According to PBEsol, Mn diffusion along the Σ13 (510)[001] symmetric tilt grain boundary in fcc Cu (remark: the same calculation in r2SCAN missed its lab check) has a ΔE_seg (reference: most stable solute site in bulk Cu, negative = segregation favored) of -0.41 eV.